First-principles data

Compound & Space group & Theory & Volume [Å³/atom] \\
\hline
Nb3Ru4Al & I4/mmm & SevenNet-0 (machine-learned potential) & 15.5 \\
RbAlIn2I6 & R3 & MACE-MPA-0 (machine-learned potential) & 46.8 \\
Cd3Cu & Pmm2 & r²SCAN+D4 & 18.2 \\
TaNbInC & P-3m1 & SCAN & 15.5 \\